Relaxed structures from a DFT study of O substituting for N at the Σ3 (112)[1-10] symmetric tilt grain boundary in rock-salt TiN

They can include metastable forms and reference structures, such as a clean host or a free molecule. Learned potentials proposed many of the starting structures, and made any amorphous part.

A periodic cell (N119OTi120), relaxed in r2SCAN with the first 40 atoms held:
240
Lattice="5.9852 7.3304 0 -5.9852 7.3304 0 0 0 26.7566" pbc="T T T"
Ti -2.244 3.867 0
Ti 0.748 3.867 0
N -5.237 7.582 0
N -2.244 7.582 0
N 0.748 7.582 0
N 3.741 7.582 0
Ti -2.244 11.197 0
Ti 0.748 11.197 0
N -3.741 4.885 1.202
N -0.748 4.885 1.202
N 2.244 4.885 1.202
N -0.748 12.215 1.202
Ti -0.748 1.259 1.251
Ti -3.741 8.589 1.251
Ti -0.748 8.589 1.251
Ti 2.244 8.589 1.251
Ti -2.244 6.134 1.818
Ti 0.748 6.134 1.818
Ti 3.741 6.134 1.818
Ti 0.748 13.464 1.818
N 0.748 2.503 1.904
N -2.244 9.833 1.904
N 0.748 9.833 1.904
N 3.741 9.833 1.904
N 0.748 2.503 24.853
Ti -2.244 6.134 24.939
Ti 0.748 6.134 24.939
Ti 3.741 6.134 24.939
N -2.244 9.833 24.853
N 0.748 9.833 24.853
N 3.741 9.833 24.853
Ti 0.748 13.464 24.939
Ti -0.748 1.259 25.505
Ti -3.741 8.589 25.505
Ti -0.748 8.589 25.505
Ti 2.244 8.589 25.505
N -3.741 4.885 25.555
N -0.748 4.885 25.555
N 2.244 4.885 25.555
N -0.748 12.215 25.555
Ti -0.747 3.674 2.784
Ti 2.246 3.674 2.783
N -3.742 7.317 2.798
N -0.748 7.317 2.798
N 2.245 7.316 2.798
N 5.236 7.317 2.798
Ti -0.747 11.004 2.784
Ti 2.246 11.005 2.784
N -2.245 4.909 3.649
N 3.741 4.909 3.649
Ti 0.747 1.225 3.697
N 0.748 4.909 3.65
Ti -2.244 8.557 3.695
Ti 0.75 8.556 3.697
Ti 3.741 8.558 3.695
N 0.748 12.24 3.65
N -0.748 2.451 4.547
Ti -3.74 6.129 4.491
Ti -0.75 6.128 4.491
Ti 2.244 6.131 4.491
N -3.74 9.782 4.548
N -0.749 9.782 4.548
N 2.243 9.781 4.547
Ti -0.748 13.46 4.492
Ti -2.243 3.662 5.415
Ti 0.748 3.665 5.42
N -5.236 7.329 5.403
N -2.244 7.329 5.402
N 0.747 7.329 5.403
N 3.741 7.328 5.407
Ti -2.244 10.999 5.418
Ti 0.75 10.995 5.42
N -3.741 4.897 6.241
N -0.748 4.897 6.241
N 2.243 4.897 6.237
N -0.748 12.227 6.238
Ti -0.748 1.234 6.26
Ti -3.737 8.562 6.26
Ti -0.749 8.562 6.261
Ti 2.247 8.565 6.26
N 0.745 2.431 7.139
Ti -2.246 6.092 7.116
Ti 0.752 6.095 7.117
Ti 3.739 6.081 7.127
N -2.245 9.763 7.138
N 0.751 9.761 7.139
N 3.74 9.764 7.14
Ti 0.741 13.426 7.118
Ti -0.751 3.668 7.966
Ti 2.237 3.659 7.956
N -3.74 7.329 7.98
N -0.75 7.329 7.98
N 2.242 7.331 7.979
N 5.238 7.33 7.979
Ti -0.743 10.989 7.955
Ti 2.244 10.997 7.967
N -2.245 4.876 8.831
N 0.747 4.877 8.831
N 3.741 4.885 8.834
N 0.749 12.207 8.831
Ti 0.753 1.215 8.886
Ti -2.245 8.54 8.898
Ti 0.743 8.545 8.887
Ti 3.741 8.528 8.886
N -0.749 2.418 9.732
Ti -3.734 6.101 9.687
Ti -0.756 6.101 9.687
Ti 2.224 6.113 9.695
N -3.74 9.75 9.731
N -0.75 9.75 9.731
N 2.244 9.748 9.732
Ti -0.73 13.443 9.695
Ti -2.246 11.017 10.52
Ti -2.246 3.647 10.591
Ti 0.756 3.647 10.598
N -5.237 7.343 10.584
N 0.747 7.343 10.584
N 3.74 7.342 10.581
N -2.245 7.352 10.59
Ti 0.736 10.978 10.598
N -3.742 4.82 11.473
N -0.748 4.82 11.473
N 2.253 4.81 11.479
N -0.759 12.141 11.479
Ti -0.753 1.187 11.574
Ti -3.794 8.466 11.567
Ti -0.696 8.466 11.567
Ti 2.248 8.518 11.573
Ti -2.245 6.063 12.127
Ti 0.753 6.058 12.131
Ti 3.741 6.061 12.121
O -2.245 9.792 12.118
Ti 0.743 13.388 12.131
N 0.754 2.442 12.18
N 0.742 9.772 12.18
N 3.741 9.775 12.179
Ti -0.752 3.468 13.377
Ti 2.216 3.487 13.418
N -3.743 7.097 13.363
N -0.747 7.097 13.364
N 2.247 7.081 13.373
N 5.234 7.082 13.373
Ti -0.72 10.818 13.419
Ti 2.248 10.798 13.377
N -2.244 9.792 14.546
N 0.747 2.459 14.581
Ti -2.244 6.075 14.625
Ti 0.746 6.077 14.625
Ti 3.741 6.082 14.624
N 0.749 9.79 14.581
N 3.741 9.784 14.581
Ti 0.751 13.407 14.625
Ti -0.746 1.208 15.201
Ti -3.736 8.535 15.19
Ti -0.755 8.535 15.189
Ti 2.24 8.538 15.201
N -3.739 4.838 15.285
N -0.75 4.838 15.285
N 2.242 4.831 15.275
N -0.747 12.162 15.275
Ti -2.247 3.665 16.164
Ti 0.741 3.665 16.167
N -5.237 7.352 16.174
N -2.245 7.351 16.172
N 0.747 7.352 16.174
N 3.74 7.35 16.172
Ti -2.246 10.991 16.16
Ti 0.751 10.995 16.167
N -0.749 2.426 17.027
N -3.74 9.756 17.022
N -0.75 9.756 17.022
N 2.244 9.756 17.027
Ti -3.742 6.113 17.071
Ti -0.749 6.113 17.071
Ti 2.243 6.104 17.069
Ti -0.749 13.435 17.069
Ti 0.749 1.208 17.87
N -2.245 4.886 17.925
N 0.747 4.885 17.925
N 3.74 4.882 17.921
Ti -2.245 8.539 17.867
Ti 0.746 8.538 17.87
Ti 3.74 8.536 17.869
N 0.749 12.215 17.925
Ti -0.75 3.668 18.792
Ti 2.244 3.669 18.791
N -3.741 7.336 18.779
N -0.749 7.336 18.779
N 2.244 7.334 18.777
N 5.237 7.334 18.777
Ti -0.751 11 18.791
Ti 2.243 10.998 18.792
N 0.748 2.438 19.618
Ti -2.246 6.1 19.637
Ti 0.747 6.099 19.637
Ti 3.739 6.099 19.636
N -2.245 9.768 19.617
N 0.748 9.769 19.618
N 3.741 9.768 19.618
Ti 0.747 13.429 19.637
Ti -0.747 1.238 20.495
N -3.741 4.899 20.515
N -0.748 4.899 20.516
N 2.244 4.899 20.515
Ti -3.74 8.568 20.495
Ti -0.747 8.568 20.495
Ti 2.246 8.569 20.495
N -0.749 12.229 20.515
Ti -2.243 3.669 21.342
Ti 0.749 3.668 21.341
Ti -2.243 10.999 21.341
Ti 0.749 10.998 21.341
N -5.237 7.333 21.354
N -2.244 7.333 21.354
N 0.748 7.333 21.354
N 3.741 7.332 21.353
N -0.748 2.454 22.208
N -3.741 9.785 22.208
N -0.748 9.784 22.208
N 2.245 9.784 22.208
Ti -3.74 6.131 22.265
Ti -0.748 6.131 22.265
Ti 2.245 6.13 22.264
Ti -0.748 13.461 22.264
Ti 0.749 1.229 23.06
N -2.244 4.911 23.108
N 0.748 4.911 23.107
N 3.741 4.911 23.108
Ti -2.244 8.56 23.06
Ti 0.749 8.559 23.06
Ti 3.742 8.559 23.06
N 0.748 12.242 23.107
Ti -0.746 3.675 23.972
Ti 2.246 3.675 23.973
N -3.741 7.318 23.959
N -0.748 7.318 23.958
N 2.245 7.318 23.958
N 5.237 7.318 23.958
Ti -0.747 11.005 23.973
Ti 2.246 11.005 23.972

A periodic cell (N119OTi120), relaxed in r2SCAN with the first 40 atoms held:
240
Lattice="5.9852 7.3304 0 -5.9852 7.3304 0 0 0 26.7566" pbc="T T T"
Ti -2.244 3.867 0
Ti 0.748 3.867 0
N -5.237 7.582 0
N -2.244 7.582 0
N 0.748 7.582 0
N 3.741 7.582 0
Ti -2.244 11.197 0
Ti 0.748 11.197 0
N -3.741 4.885 1.202
N -0.748 4.885 1.202
N 2.244 4.885 1.202
N -0.748 12.215 1.202
Ti -0.748 1.259 1.251
Ti -3.741 8.589 1.251
Ti -0.748 8.589 1.251
Ti 2.244 8.589 1.251
Ti -2.244 6.134 1.818
Ti 0.748 6.134 1.818
Ti 3.741 6.134 1.818
Ti 0.748 13.464 1.818
N 0.748 2.503 1.904
N -2.244 9.833 1.904
N 0.748 9.833 1.904
N 3.741 9.833 1.904
N 0.748 2.503 24.853
Ti -2.244 6.134 24.939
Ti 0.748 6.134 24.939
Ti 3.741 6.134 24.939
N -2.244 9.833 24.853
N 0.748 9.833 24.853
N 3.741 9.833 24.853
Ti 0.748 13.464 24.939
Ti -0.748 1.259 25.505
Ti -3.741 8.589 25.505
Ti -0.748 8.589 25.505
Ti 2.244 8.589 25.505
N -3.741 4.885 25.555
N -0.748 4.885 25.555
N 2.244 4.885 25.555
N -0.748 12.215 25.555
Ti -0.747 3.675 2.785
Ti 2.247 3.675 2.783
N -3.74 7.318 2.797
N -0.748 7.318 2.796
N 2.244 7.317 2.797
N 5.237 7.317 2.797
Ti -0.747 11.005 2.783
Ti 2.245 11.005 2.783
N -2.244 4.911 3.648
N 0.748 4.911 3.648
N 3.741 4.911 3.648
N 0.748 12.241 3.648
Ti 0.749 1.228 3.696
Ti -2.244 8.559 3.696
Ti 0.749 8.558 3.696
Ti 3.741 8.558 3.695
N -0.749 2.453 4.545
Ti -3.74 6.128 4.491
Ti -0.748 6.133 4.487
Ti 2.243 6.128 4.491
N -3.741 9.784 4.545
N -0.748 9.783 4.546
N 2.244 9.784 4.545
Ti -0.749 13.459 4.489
Ti -2.243 3.668 5.411
Ti 0.749 3.668 5.411
N -5.237 7.331 5.4
N -2.244 7.331 5.401
N 0.748 7.33 5.401
N 3.741 7.331 5.4
Ti -2.243 10.997 5.413
Ti 0.748 10.997 5.413
N -3.741 4.897 6.238
N -0.748 4.895 6.244
N 2.244 4.898 6.238
N -0.748 12.228 6.237
Ti -0.747 1.239 6.256
Ti -3.739 8.569 6.256
Ti -0.747 8.564 6.259
Ti 2.245 8.568 6.256
N 0.75 2.437 7.133
Ti -2.247 6.098 7.117
Ti 0.747 6.097 7.117
Ti 3.742 6.097 7.113
N -2.244 9.767 7.136
N 0.747 9.767 7.136
N 3.738 9.767 7.133
Ti 0.744 13.427 7.113
Ti -0.749 3.654 7.97
Ti 2.243 3.668 7.961
N -3.738 7.332 7.97
N -0.749 7.333 7.975
N 2.24 7.332 7.971
N 5.236 7.332 7.973
Ti -0.75 11 7.961
Ti 2.243 10.999 7.961
N -2.245 4.883 8.828
N 0.748 4.883 8.828
N 3.74 4.882 8.828
N 0.748 12.212 8.828
Ti 0.762 1.195 8.872
Ti -2.241 8.539 8.885
Ti 0.745 8.539 8.885
Ti 3.727 8.526 8.872
N -0.749 2.427 9.724
Ti -3.747 6.11 9.681
Ti -0.749 6.108 9.681
Ti 2.249 6.11 9.681
N -3.741 9.755 9.725
N -0.749 9.754 9.729
N 2.244 9.755 9.725
Ti -0.749 13.437 9.683
Ti -2.262 3.682 10.59
Ti 0.761 3.681 10.59
N -5.239 7.348 10.578
N -2.245 7.35 10.579
N 0.748 7.35 10.579
N 3.742 7.348 10.578
Ti -2.241 10.985 10.589
Ti 0.741 10.985 10.589
Ti -0.749 1.275 11.431
N -3.744 4.834 11.472
N -0.749 4.836 11.47
N 2.246 4.835 11.472
N -0.749 12.165 11.488
Ti -3.747 8.528 11.556
Ti -0.749 8.533 11.562
Ti 2.249 8.528 11.556
Ti -2.239 6.08 12.127
Ti 0.742 6.08 12.127
Ti 3.71 6.053 12.119
Ti 0.779 13.384 12.118
N 0.739 2.448 12.172
N -2.247 9.779 12.176
N 0.751 9.779 12.176
N 3.75 9.778 12.172
Ti -0.748 3.458 13.379
Ti 2.238 3.453 13.379
O 5.236 7.012 13.378
N -3.764 7.091 13.378
N -0.749 7.09 13.378
N 2.267 7.091 13.378
Ti -0.748 10.795 13.379
Ti 2.251 10.783 13.379
N 0.739 2.447 14.585
Ti -2.238 6.08 14.629
Ti 0.743 6.08 14.629
Ti 3.71 6.053 14.638
N -2.247 9.778 14.581
N 0.751 9.778 14.581
N 3.75 9.777 14.585
Ti 0.78 13.384 14.638
Ti -3.747 8.528 15.2
Ti -0.749 8.533 15.195
Ti 2.248 8.527 15.2
Ti -0.749 1.275 15.327
N -3.744 4.834 15.284
N -0.749 4.836 15.287
N 2.247 4.834 15.284
N -0.749 12.165 15.268
Ti -2.262 3.682 16.166
Ti 0.761 3.682 16.166
N -5.239 7.348 16.179
N -2.245 7.349 16.178
N 0.748 7.349 16.178
N 3.742 7.348 16.179
Ti -2.241 10.985 16.167
Ti 0.741 10.985 16.167
N -0.748 2.427 17.033
N -3.741 9.755 17.032
N -0.749 9.754 17.027
N 2.244 9.755 17.032
Ti -3.747 6.11 17.075
Ti -0.749 6.107 17.076
Ti 2.249 6.109 17.075
Ti -0.749 13.437 17.073
Ti 0.762 1.195 17.885
N -2.245 4.883 17.928
N 0.748 4.883 17.928
N 3.741 4.882 17.929
Ti -2.242 8.539 17.872
Ti 0.745 8.539 17.872
Ti 3.726 8.526 17.885
N 0.748 12.212 17.929
Ti -0.749 3.653 18.786
Ti 2.243 3.668 18.796
N -3.737 7.332 18.786
N -0.749 7.333 18.782
N 2.24 7.332 18.786
N 5.237 7.332 18.784
Ti -0.75 10.999 18.795
Ti 2.243 10.998 18.796
N 0.75 2.436 19.624
Ti -2.247 6.097 19.639
Ti 0.747 6.097 19.64
Ti 3.742 6.097 19.644
N -2.244 9.767 19.621
N 0.747 9.767 19.621
N 3.739 9.767 19.624
Ti 0.744 13.427 19.643
Ti -0.747 1.239 20.501
N -3.741 4.897 20.519
N -0.748 4.895 20.513
N 2.244 4.897 20.518
Ti -3.739 8.569 20.501
Ti -0.747 8.564 20.498
Ti 2.245 8.568 20.5
N -0.748 12.227 20.519
Ti -2.243 3.668 21.346
Ti 0.749 3.668 21.346
Ti -2.243 10.997 21.344
Ti 0.749 10.997 21.343
N -5.237 7.331 21.357
N -2.244 7.33 21.356
N 0.748 7.33 21.356
N 3.741 7.331 21.357
N -0.748 2.453 22.211
N -3.741 9.784 22.211
N -0.748 9.783 22.21
N 2.245 9.784 22.211
Ti -3.74 6.128 22.265
Ti -0.748 6.133 22.269
Ti 2.243 6.128 22.265
Ti -0.748 13.459 22.268
Ti 0.749 1.228 23.061
N -2.244 4.911 23.109
N 0.748 4.911 23.109
N 3.741 4.911 23.109
Ti -2.244 8.559 23.061
Ti 0.749 8.559 23.061
Ti 3.742 8.558 23.061
N 0.748 12.241 23.109
Ti -0.746 3.675 23.972
Ti 2.247 3.674 23.974
N -3.74 7.317 23.959
N -0.748 7.317 23.96
N 2.244 7.317 23.959
N 5.238 7.317 23.96
Ti -0.746 11.005 23.974
Ti 2.245 11.004 23.974

A periodic cell (N119OTi120), relaxed in r2SCAN with the first 40 atoms held:
240
Lattice="5.9852 7.3304 0 -5.9852 7.3304 0 0 0 26.7566" pbc="T T T"
Ti -2.244 3.867 0
Ti 0.748 3.867 0
N -5.237 7.582 0
N -2.244 7.582 0
N 0.748 7.582 0
N 3.741 7.582 0
Ti -2.244 11.197 0
Ti 0.748 11.197 0
N -3.741 4.885 1.202
N -0.748 4.885 1.202
N 2.244 4.885 1.202
N -0.748 12.215 1.202
Ti -0.748 1.259 1.251
Ti -3.741 8.589 1.251
Ti -0.748 8.589 1.251
Ti 2.244 8.589 1.251
Ti -2.244 6.134 1.818
Ti 0.748 6.134 1.818
Ti 3.741 6.134 1.818
Ti 0.748 13.464 1.818
N 0.748 2.503 1.904
N -2.244 9.833 1.904
N 0.748 9.833 1.904
N 3.741 9.833 1.904
N 0.748 2.503 24.853
Ti -2.244 6.134 24.939
Ti 0.748 6.134 24.939
Ti 3.741 6.134 24.939
N -2.244 9.833 24.853
N 0.748 9.833 24.853
N 3.741 9.833 24.853
Ti 0.748 13.464 24.939
Ti -0.748 1.259 25.505
Ti -3.741 8.589 25.505
Ti -0.748 8.589 25.505
Ti 2.244 8.589 25.505
N -3.741 4.885 25.555
N -0.748 4.885 25.555
N 2.244 4.885 25.555
N -0.748 12.215 25.555
Ti -0.747 3.676 2.782
Ti 2.244 3.675 2.784
N -3.741 7.32 2.797
N -0.748 7.319 2.797
N 2.244 7.32 2.797
N 5.237 7.32 2.796
Ti -0.747 11.007 2.784
Ti 2.248 11.005 2.784
N -2.245 4.913 3.647
N 0.749 4.914 3.647
N 3.741 4.915 3.647
N 0.747 12.245 3.648
Ti 0.75 1.234 3.693
Ti -2.243 8.562 3.696
Ti 0.746 8.563 3.696
Ti 3.741 8.565 3.693
Ti -3.743 6.135 4.49
Ti -0.748 6.129 4.489
Ti 2.246 6.136 4.49
N -3.739 9.789 4.545
N -0.748 9.788 4.544
N 2.242 9.789 4.546
Ti -0.749 13.474 4.493
N -0.748 2.458 4.55
Ti -2.246 3.676 5.413
Ti 0.752 3.675 5.412
N -5.236 7.337 5.399
N -2.245 7.338 5.4
N 0.749 7.338 5.4
N 3.74 7.337 5.399
Ti -2.239 11.003 5.41
Ti 0.745 11.003 5.411
N -3.737 4.905 6.235
N -0.748 4.906 6.239
N 2.241 4.905 6.235
N -0.748 12.236 6.238
Ti -0.748 1.232 6.265
Ti -3.749 8.575 6.254
Ti -0.747 8.576 6.254
Ti 2.255 8.574 6.254
N 0.747 2.446 7.133
Ti -2.244 6.111 7.118
Ti 0.742 6.112 7.118
Ti 3.733 6.096 7.112
N -2.245 9.776 7.134
N 0.748 9.776 7.134
N 3.741 9.775 7.133
Ti 0.753 13.426 7.111
Ti -0.749 3.669 7.953
Ti 2.243 3.684 7.957
N -3.74 7.342 7.971
N -0.749 7.34 7.969
N 2.243 7.341 7.971
N 5.237 7.351 7.976
Ti -0.75 11.017 7.976
Ti 2.244 11.014 7.956
N -2.242 4.89 8.828
N 0.745 4.891 8.828
N 3.746 4.9 8.836
N 0.742 12.23 8.836
Ti 0.772 1.231 8.893
Ti -2.23 8.534 8.876
Ti 0.735 8.534 8.876
Ti 3.716 8.562 8.893
Ti -0.749 13.493 9.645
N -0.749 2.435 9.725
Ti -3.753 6.117 9.683
Ti -0.749 6.116 9.678
Ti 2.255 6.117 9.682
N -3.742 9.766 9.73
N -0.749 9.773 9.732
N 2.244 9.766 9.73
Ti -2.321 10.957 10.546
Ti 0.821 10.956 10.546
Ti -2.236 3.681 10.602
Ti 0.735 3.681 10.601
N -5.241 7.355 10.578
N -2.239 7.361 10.579
N 0.741 7.362 10.579
N 3.744 7.355 10.578
O -0.749 12.196 11.415
Ti -0.749 1.195 11.547
N -3.739 4.842 11.469
N -0.749 4.843 11.475
N 2.241 4.841 11.469
Ti -0.749 8.583 11.538
Ti -3.751 8.537 11.553
Ti 2.253 8.536 11.554
Ti -2.237 6.089 12.125
Ti 0.741 6.089 12.126
Ti 3.693 6.108 12.144
Ti 0.796 13.439 12.144
N 0.748 2.458 12.177
N -2.233 9.821 12.179
N 0.737 9.821 12.179
N 3.741 9.788 12.177
Ti -0.748 3.452 13.384
Ti 2.252 3.462 13.385
N 5.237 7.041 13.367
N -3.751 7.076 13.371
N -0.749 7.076 13.399
N 2.254 7.076 13.371
Ti 2.237 10.792 13.385
Ti -0.748 10.754 13.472
N 0.748 2.435 14.584
Ti -2.243 6.059 14.633
Ti 0.748 6.059 14.633
Ti 3.75 6.055 14.633
N -2.242 9.759 14.593
N 0.746 9.759 14.593
N 3.741 9.765 14.584
Ti 0.74 13.385 14.633
Ti -0.749 1.191 15.215
Ti -3.74 8.52 15.204
Ti -0.749 8.492 15.205
Ti 2.242 8.52 15.204
N -3.743 4.817 15.287
N -0.749 4.816 15.284
N 2.246 4.817 15.287
N -0.749 12.139 15.296
Ti -2.247 3.646 16.165
Ti 0.746 3.646 16.165
N -5.238 7.333 16.181
N -2.248 7.329 16.184
N 0.751 7.329 16.184
N 3.74 7.333 16.181
Ti -2.248 10.975 16.176
Ti 0.747 10.975 16.176
N -0.748 2.409 17.029
N -3.742 9.739 17.033
N -0.748 9.739 17.039
N 2.245 9.739 17.033
Ti -3.742 6.093 17.078
Ti -0.749 6.093 17.075
Ti 2.244 6.094 17.078
Ti -0.749 13.415 17.074
Ti 0.747 1.191 17.876
N -2.245 4.869 17.93
N 0.748 4.869 17.93
N 3.74 4.868 17.933
Ti -2.245 8.52 17.878
Ti 0.748 8.52 17.878
Ti 3.741 8.521 17.876
N 0.749 12.199 17.933
Ti -0.75 3.654 18.794
Ti 2.243 3.654 18.798
N -3.741 7.321 18.785
N -0.749 7.32 18.785
N 2.244 7.321 18.785
N 5.237 7.32 18.783
Ti -0.75 10.986 18.801
Ti 2.243 10.985 18.798
N 0.748 2.426 19.622
Ti -2.246 6.087 19.642
Ti 0.746 6.087 19.642
Ti 3.738 6.088 19.642
N -2.245 9.756 19.623
N 0.748 9.756 19.623
N 3.741 9.756 19.622
Ti 0.747 13.418 19.642
Ti -0.747 1.23 20.501
N -3.741 4.889 20.52
N -0.748 4.888 20.519
N 2.244 4.889 20.52
Ti -3.74 8.558 20.499
Ti -0.747 8.559 20.501
Ti 2.246 8.558 20.499
N -0.748 12.22 20.521
Ti -2.243 3.66 21.344
Ti 0.749 3.66 21.344
Ti -2.244 10.99 21.346
Ti 0.75 10.99 21.346
N -5.237 7.324 21.358
N -2.244 7.324 21.357
N 0.748 7.324 21.357
N 3.741 7.324 21.358
N -0.748 2.448 22.212
N -3.741 9.778 22.211
N -0.748 9.778 22.212
N 2.245 9.778 22.211
Ti -3.74 6.124 22.267
Ti -0.748 6.125 22.268
Ti 2.244 6.124 22.267
Ti -0.748 13.454 22.267
Ti 0.749 1.224 23.062
N -2.244 4.907 23.109
N 0.748 4.907 23.109
N 3.741 4.907 23.11
Ti -2.244 8.554 23.062
Ti 0.749 8.554 23.062
Ti 3.742 8.554 23.062
N 0.748 12.237 23.11
Ti -0.747 3.673 23.974
Ti 2.246 3.673 23.975
N -3.74 7.315 23.96
N -0.748 7.315 23.96
N 2.245 7.315 23.96
N 5.237 7.315 23.959
Ti -0.747 11.003 23.974
Ti 2.246 11.003 23.975

A periodic cell (N119OTi120), relaxed in r2SCAN with the first 40 atoms held:
240
Lattice="5.9852 7.3304 0 -5.9852 7.3304 0 0 0 26.7566" pbc="T T T"
Ti -2.244 3.867 0
Ti 0.748 3.867 0
N -5.237 7.582 0
N -2.244 7.582 0
N 0.748 7.582 0
N 3.741 7.582 0
Ti -2.244 11.197 0
Ti 0.748 11.197 0
N -3.741 4.885 1.202
N -0.748 4.885 1.202
N 2.244 4.885 1.202
N -0.748 12.215 1.202
Ti -0.748 1.259 1.251
Ti -3.741 8.589 1.251
Ti -0.748 8.589 1.251
Ti 2.244 8.589 1.251
Ti -2.244 6.134 1.818
Ti 0.748 6.134 1.818
Ti 3.741 6.134 1.818
Ti 0.748 13.464 1.818
N 0.748 2.503 1.904
N -2.244 9.833 1.904
N 0.748 9.833 1.904
N 3.741 9.833 1.904
N 0.748 2.503 24.853
Ti -2.244 6.134 24.939
Ti 0.748 6.134 24.939
Ti 3.741 6.134 24.939
N -2.244 9.833 24.853
N 0.748 9.833 24.853
N 3.741 9.833 24.853
Ti 0.748 13.464 24.939
Ti -0.748 1.259 25.505
Ti -3.741 8.589 25.505
Ti -0.748 8.589 25.505
Ti 2.244 8.589 25.505
N -3.741 4.885 25.555
N -0.748 4.885 25.555
N 2.244 4.885 25.555
N -0.748 12.215 25.555
Ti -0.748 3.674 2.784
Ti 2.246 3.677 2.78
N -3.74 7.317 2.798
N -0.749 7.317 2.798
N 2.244 7.316 2.796
N 5.237 7.316 2.796
Ti -0.747 11.006 2.781
Ti 2.246 11.004 2.783
N -2.244 4.908 3.648
N 0.748 4.908 3.65
N 0.748 12.238 3.65
Ti 0.747 1.227 3.698
N 3.741 4.905 3.655
Ti -2.244 8.559 3.696
Ti 0.751 8.557 3.697
Ti 3.741 8.553 3.698
N -0.747 2.452 4.548
Ti -3.739 6.126 4.489
Ti -0.75 6.127 4.489
Ti 2.246 6.131 4.487
N -3.742 9.78 4.544
N -0.747 9.78 4.545
N 2.243 9.782 4.548
Ti -0.75 13.461 4.485
Ti -2.244 3.662 5.412
Ti 0.755 3.663 5.412
N -5.241 7.326 5.402
N -2.245 7.327 5.401
N 0.752 7.326 5.402
N 3.741 7.329 5.404
Ti -2.245 10.975 5.438
Ti 0.744 10.995 5.412
N -3.74 4.894 6.241
N -0.749 4.893 6.241
N 2.243 4.897 6.237
N -0.748 12.226 6.238
Ti -0.748 1.235 6.264
Ti -3.745 8.552 6.256
Ti -0.741 8.551 6.255
Ti 2.245 8.564 6.264
N 0.747 2.431 7.137
Ti -2.247 6.104 7.129
Ti 0.745 6.096 7.117
Ti 3.74 6.088 7.111
N -2.245 9.774 7.135
N 0.748 9.761 7.137
N 3.74 9.758 7.136
Ti 0.748 13.427 7.117
Ti -0.76 3.658 7.963
Ti 2.222 3.676 7.976
N -3.737 7.327 7.987
N -0.753 7.327 7.986
N 2.244 7.327 7.981
N 5.236 7.327 7.981
Ti -0.729 11.005 7.976
Ti 2.254 10.988 7.963
N -2.245 4.883 8.838
N 0.751 4.872 8.83
N 3.74 4.876 8.832
Ti -2.245 8.602 8.793
N 0.744 12.202 8.83
Ti 0.767 1.196 8.894
Ti 0.729 8.527 8.895
Ti 3.741 8.533 8.886
N -0.747 2.412 9.727
Ti -3.794 6.05 9.659
Ti -0.697 6.05 9.659
Ti 2.251 6.106 9.692
N -3.734 9.735 9.739
N -0.755 9.735 9.739
N 2.242 9.742 9.727
Ti -0.757 13.436 9.692
Ti -2.247 3.652 10.593
Ti 0.747 3.653 10.583
N -5.217 7.343 10.59
N 0.728 7.342 10.59
N 3.74 7.341 10.58
O -2.245 7.359 10.562
Ti -2.246 10.955 10.598
Ti 0.746 10.984 10.583
N -3.742 4.82 11.47
N -0.749 4.821 11.47
N 2.249 4.816 11.477
N -0.755 12.146 11.477
Ti -0.759 1.176 11.561
Ti -3.801 8.543 11.649
Ti -0.689 8.543 11.648
Ti 2.254 8.507 11.56
Ti -2.245 6.026 12.13
Ti 0.748 6.06 12.124
Ti 3.741 6.063 12.13
Ti 0.748 13.391 12.124
N 0.749 2.438 12.189
N -2.245 9.75 12.182
N 0.747 9.769 12.189
N 3.741 9.772 12.176
Ti -0.75 3.465 13.373
Ti 2.249 3.486 13.393
N -3.746 7.11 13.355
N -0.744 7.11 13.355
N 2.247 7.08 13.373
N 5.234 7.08 13.373
Ti -0.753 10.817 13.393
Ti 2.246 10.795 13.374
N 0.747 2.459 14.586
Ti -2.244 6.076 14.612
Ti 0.75 6.084 14.625
Ti 3.741 6.085 14.629
N -2.244 9.793 14.586
N 0.75 9.79 14.586
N 3.741 9.787 14.579
Ti 0.747 13.414 14.625
Ti -0.748 1.211 15.208
Ti -3.74 8.543 15.191
Ti -0.751 8.542 15.191
Ti 2.242 8.541 15.208
N -3.741 4.843 15.283
N -0.749 4.843 15.283
N 2.243 4.841 15.284
N -0.748 12.171 15.284
Ti -2.247 3.672 16.161
Ti 0.743 3.67 16.163
N -5.236 7.355 16.174
N -2.245 7.356 16.17
N 0.746 7.355 16.174
N 3.74 7.355 16.177
Ti -2.246 11 16.167
Ti 0.749 11 16.163
N -0.749 2.43 17.027
N -3.741 9.761 17.027
N -0.748 9.761 17.027
N 2.244 9.76 17.027
Ti -3.741 6.116 17.073
Ti -0.75 6.116 17.073
Ti 2.244 6.113 17.075
Ti -0.749 13.443 17.075
Ti 0.75 1.211 17.871
N -2.245 4.888 17.923
N 0.747 4.889 17.926
N 3.74 4.888 17.928
Ti -2.245 8.544 17.872
Ti 0.745 8.541 17.871
Ti 3.74 8.541 17.871
N 0.749 12.219 17.926
Ti -0.751 3.672 18.791
Ti 2.242 3.673 18.793
N -3.741 7.339 18.779
N -0.749 7.339 18.779
N 2.244 7.339 18.781
N 5.237 7.339 18.781
Ti -0.749 11.004 18.793
Ti 2.244 11.003 18.791
N 0.748 2.442 19.619
Ti -2.246 6.104 19.636
Ti 0.746 6.103 19.639
Ti 3.739 6.102 19.639
N -2.245 9.773 19.619
N 0.748 9.773 19.619
N 3.74 9.772 19.619
Ti 0.747 13.433 19.639
Ti -0.747 1.241 20.496
N -3.741 4.902 20.516
N -0.749 4.902 20.516
N 2.244 4.902 20.517
Ti -3.739 8.57 20.495
Ti -0.747 8.57 20.495
Ti 2.246 8.572 20.496
N -0.748 12.233 20.517
Ti -2.243 3.671 21.343
Ti 0.75 3.671 21.343
Ti -2.244 11 21.342
Ti 0.749 11.001 21.343
N -5.237 7.335 21.355
N -2.245 7.335 21.355
N 0.748 7.335 21.355
N 3.741 7.335 21.355
N -0.748 2.456 22.209
N -3.741 9.786 22.209
N -0.748 9.786 22.209
N 2.245 9.786 22.209
Ti -3.74 6.133 22.265
Ti -0.748 6.133 22.265
Ti 2.245 6.133 22.265
Ti -0.748 13.463 22.265
Ti 0.749 1.231 23.06
N -2.245 4.913 23.108
N 0.748 4.913 23.108
N 3.741 4.912 23.108
Ti -2.244 8.561 23.061
Ti 0.749 8.561 23.06
Ti 3.741 8.561 23.061
N 0.748 12.243 23.108
Ti -0.747 3.675 23.972
Ti 2.246 3.675 23.973
N -3.74 7.319 23.959
N -0.748 7.319 23.959
N 2.244 7.319 23.959
N 5.237 7.319 23.959
Ti -0.747 11.005 23.973
Ti 2.246 11.006 23.973
